[rev-vdW-DF2//r2SCAN+rVV10] clean Si0.5Ge0.5(001)-2×1, reaction AsH3(g) → AsH2* + H* (dissociative adsorption) at the two atoms of one dimer (bare Si and bare Si), 2.46 nm² cell (remark: not checked against measurements; one random arrangement of the alloy): adsorption energy before reaction (negative if bound) = -0.89 eV, reaction energy (from the separated reactants to the product) = -2.17 eV
[ωB97M(2)//PBE0-D3(BJ)] the gas-phase reaction [GaMe2(NEt2)]2 → 2 GaMe2(NEt2) (remark: not checked against measurements): dissociation enthalpy at 298 K = 192.1 kJ/mol
[HISS] A-type La2O3, Al replacing La, spin magnetic moments of 0 and 1 μB in charge states 0 and -1, respectively (remark: depends on the cell's size; the host also self-traps holes; such values missed their lab check): emission width at 0 K (hole capture at charge -1) = 0.48 eV
[optB88-vdW//rev-vdW-DF2] reaction Mo(N(CH3)2)2(NH2)* → Mo(N(CH3)2)(NH2)* + N(CH3)2* on Mo/N-terminated β-Mo2N(001) (remark: the same calculation in rev-vdW-DF2 missed its lab check): activation barrier from the adsorbed reactant = 0.61 eV
[ωB97X-D3(BJ)] gaseous SiH(OH)3, name: trihydroxysilane: Si-H distance (center to ligand) = 1.473 Å, Si-O distance (center to ligand) = 1.637 Å, smallest H-Si-O angle = 105 degrees, largest H-Si-O angle = 113 degrees, smallest O-Si-O angle = 105 degrees, largest O-Si-O angle = 114 degrees
[PBE0-D3(BJ)//ωB97X-D3(BJ)] ionizing collision of an electron with a free IrOCl2 molecule producing IrOCl + Cl⁺ + 2e (remark: not checked against measurements): thermochemical threshold energy at 0 K = 16.15 eV
[B2GP-PLYP-D3(BJ)//ωB97X-D3(BJ)] reaction SiHF2Cl(g) + e⁻ → SiHF2⁺(g) + Cl(g) + 2e⁻ (remark: not checked against measurements): thermochemical threshold energy at 0 K = 13.28 eV
[r²SCAN] amorphous InGaZnO4, O atom (bonded to 3 In and 1 Zn; 3.43 Å from the defect) at interstitial H (charge -1; as H on metal; nearest metals Zn at 1.7 Å, In at 1.8 Å, Zn at 2.8 Å, In at 2.8 Å and Ga at 2.9 Å) (remark: not checked against measurements; a learned potential made the glass; usually not the lowest form at this charge; without the cell's charged background, about 0.2 eV higher per unit of positive charge; with the core hole its sign may differ): initial-state O 1s binding-energy shift (relative to its element's mean in the defect-free film) = 0.07 eV, initial-state O 1s binding-energy shift (relative to the same atom without the defect) = -0.05 eV